Calculated properties

Compound, Space group, Case, Method, Remark, Result
"aqueous Zr(OH)3-OZr(OH)3 + HBr reaction (Zr–O cleavage, ZrO2 cluster model)", -, "3 further explicit waters, etchant at 1 mol/L, its parts already together, a path on which the metal first binds the new group", ωB97M-V/C-PCM//B3LYP-D4, "this method missed its lab check; the metal has fewer neighbors than in many solids, so may react far more easily than its film; the metal may hold too few waters; ωB97M-V's barriers on metals are below measured ones; forms with a further bridge, which can be much lower, were left out", largest free energy barrier at 25 °C measured from the reactants or any preceding minimum 60.4 kJ mol⁻¹; log10 of the Eyring rate constant per bond (s⁻¹) at 25 °C and 1 M preassociated etchant 2.2
4H-SiC, P63mc, "O on C's site next to a vacancy of Si, on the hexagonal site of C and the quasi-cubic site of Si, net spin 1 μB at charge +1 and 2 μB at charge 0", HISS, may be a broken-symmetry spin state, configuration coordinate displacement ΔQ for the +1/0 transition 0.82 amu^½ Å; largest shift in atomic position between the relaxed +1 and 0 charge states 0.11 Å